First-principles data

## ThRh2In (P63/mmc, No. 194)
r²SCAN results
Wulff shape elongation: 1
flatness of the equilibrium crystal habit: 1.16
relative area of the most exposed facet family in the Wulff construction: 31 %
Wulff-averaged surface energy: 1.27 J m⁻²
formation energy at a particle size of 5 nm: -0.602 eV atom⁻¹
Wulff shape sphericity Ψ: 0.97